First-principles data

| formula | symmetry | system | theory | remark | result | experimental value |
|---|---|---|---|---|---|---|
| hexagonal WN (tungsten mononitride) | P63/mmc | (10-10) facet, 4.9-Å-thick slab | DFT (PBEsol) | - | average nearest-neighbour interatomic distance 2.105 Å; film thickness measured between the outermost atomic centers 3.691 Å; shortest interatomic distance 2.105 Å | - |
| cubic Cu3 Ni1 | Pm-3m | - | DFT (PBE) | - | density of states within about 0.2 eV of the Fermi energy 0.554 states/eV per atom | - |
| MnP-type tungsten phosphide | - | (100) facet, 5.7-Å-thick slab | PET-MAD-S 1.6 (machine-learned potential) | - | surface energy per unit area 2.42 J m-2 | - |
| monoclinic Cd1 O4 Zn3 | Pm | Mg on the Zn site (site 1 of 3), 1/12 substitution | DFT (PBEsol) | - | substitution energy E_sub -2.43 eV | - |
| cubic LiI (lithium iodide) | Fm-3m | (110) facet, 8.4-Å-thick slab | LAK | doubtful: it includes the strain energy of another functional's geometry | surface energy per unit area 0.17 J m-2 | - |
| Heusler Co2MnSi | Fm-3m | (110) surface, 5.9 Å film | DFT (PBEsol) | - | surface energy per unit area 2.48 J m-2 | - |
| Ta2Nb2P3N | C2 | - | PET-MAD-S 1.6 (machine-learned potential) | - | V/N 14.7 Å^3/atom | - |
| orthorhombic Cu2 Ni1 Sn1 | Ama2 | (100) facet, 8.6-Å-thick slab | MACE-MPA-0 (machine-learned potential) | - | surface energy per unit area 0.98 J m-2 | - |
| Ti2RuAl3 | I-4m2 | Ge substituting for Al (next to 6 Al and 6 Ti), 16.7% Ge | DFT (PBEsol) | - | lattice parameter a 4.009 Å; lattice parameter c 22.76 Å; average distance from the dopant site to its 12 nearest neighbors 2.863 Å; change in cell volume per atom -0.393 % | - |
| rock-salt germanium telluride | Fm-3m | - | DFT-LDA | - | enthalpy of formation -0.09 eV atom⁻¹ | GeTe (R3m): formation enthalpy -33.5 kJ/mol |
| Ga | Cmce | (001) surface, 9.0 Å film | rSCAN | - | density of states within about 0.2 eV of the Fermi energy 0.237 states/eV per atom | - |
| tetragonal diplatinum silicide | - | neutral Pt antisite on the Si site, 24 atoms per supercell | DFT (PBE) | - | density of states within about 0.4 eV of the Fermi energy 0.387 states/eV per atom | - |
| orthorhombic C5 Ge1 Si6 | Pmm2 | - | rSCAN | - | density of states within about 0.4 eV of the Fermi energy 0.077 states/eV per atom | - |
| rhombohedral Nb1 S1 Te1 | R3m | ultrathin sheet, 2 monolayers | DFT-LDA | - | density of states within about 0.2 eV of the Fermi energy 1.049 states/eV per atom | - |
| monoclinic Ag3 Bi1 In2 O6 | C2/m | - | HSE06 hybrid DFT | - | computed largest gap near EF 2.986 eV; computed highest occupied to lowest unoccupied eigenvalue gap 2.986 eV | - |
| Bi1 Sc1 Se1 Te2 | - | neutral vacant Bi site in a sheet, 20 atoms per supercell | revTPSS | doubtful | work function 5.38 eV | - |
| Zr2CN | C2/m | - | RPBE | - | density of states within about 0.2 eV of the Fermi energy 0.261 states/eV per atom | - |
| K4AgAuSb2 | C2/m | - | PET-MAD-S 1.6 (machine-learned potential) | - | shear modulus (VRH average) 6.58 GPa; Hill-averaged Young's modulus 17.43 GPa; highest phonon frequency at q = 0 for the cell used in the calculation 185.9 1/cm; νH 0.325; isotropic aggregate VP 2.427 km s⁻¹; polycrystalline transverse sound velocity 1.237 km s⁻¹ | - |
| CdZnO2 | P3m1 | neutral Li interstitial, 36-atom cell, from the pure elements | MACE-MPA-0 (machine-learned potential) | - | defect formation energy -1.38 eV | - |
| tetragonal MgSc2Se4 (magnesium scandium selenide) | I41/amd | Cu on the Mg site, 1/4 substitution | DFT (PBEsol) | - | substitution energy E_sub 2.62 eV | - |
| zinc-blende BP | F-43m | (110) surface, 4.8 Å film | DFT (PBE) | - | work function 5.84 eV | - |
| rhombohedral Al1 As3 Ga3 P1 | R3m | (11-20) facet, 7.9-Å-thick slab | DFT (PBEsol) | - | surface energy per unit area 0.74 J m-2 | - |
| trigonal K5 Na1 Sb2 | P3m1 | - | DFT-LDA | doubtful | harmonic average of the effective mass of holes over crystal directions 1.241 m_e | - |
| orthorhombic ZrSi2 (zirconium disilicide) | Cmcm | (001) facet, 3.7-Å-thick slab | AM05 | - | computed energy gap 0.00 eV | bulk ZrSi2 (Cmcm): band gap 0 eV (metallic, no gap) |
| Th3In5 | Cmcm | - | DFT (PBEsol) | - | density of states within about 0.4 eV of the Fermi energy 0.552 states/eV per atom | - |
| tetragonal TaAs (tantalum arsenide) | I41md | (110) facet, 6.1-Å-thick slab | HSE06 hybrid DFT | - | computed energy gap 0.15 eV | - |
| cubic SrF2 | Fm-3m | (111) surface, 10.0 Å film | PBE0@PBE | - | VBM depth below vacuum 9.91 eV | SrF2 (Fm-3m): ionisation energy 10.96 eV (printed as work function, Fermi energy plus half the gap) |
| trigonal C2 Hf1 Si1 | P3m1 | (11-20) facet, 6.7-Å-thick slab | DFT (PBEsol) | - | surface energy per unit area 1.63 J m-2 | - |
| Mg2Bi | Amm2 | - | DFT (PBEsol) | - | lattice parameter a 4.942 Å; lattice constant b 3.528 Å; lattice parameter c 17.31 Å; ρ 5.668 g/cm3; average nearest-neighbour interatomic distance 3.132 Å; shortest interatomic distance 3.085 Å | - |
| monoclinic Pd1 S6 Ta2 | C2/m | ultrathin sheet, 2 monolayers | DFT-LDA | - | density of states within about 0.2 eV of the Fermi energy 0.157 states/eV per atom | - |
| 3R-molybdenum diselenide | - | ultrathin sheet, 3 monolayers | PBE+D3(BJ) | - | harmonic average of the effective mass of holes over crystal directions 0.940 m_e | - |
| trigonal As2 Ca1 Zn2 | P-3m1 | (11-20) facet, 8.4-Å-thick slab | revPBE+D3(BJ) | - | VBM depth below vacuum 3.91 eV | - |